At the LDA level, Nb6Mo(100) surface (No. 12) (5.1 Å slab) shows a density of states within about 0.2 eV of the Fermi level of 1.357 states/eV per atom. According to BEEF-vdW, the (110) surface of BaCaZnIn (F-43m) (13.9 Å film) (remark: doubtful) has a density of states within about 0.2 eV of the Fermi level of 0.938 states/eV per atom. According to SOGGA, Y4Ag(101) surface (No. 139) (6.9 Å slab) has a density of states within about 0.2 eV of the Fermi level of 1.775 states/eV per atom. At the HISS level, CaRhAsF(100) surface (No. 129) (10.0 Å slab) shows a density of states within about 0.2 eV of the Fermi level of 0.159 states/eV per atom.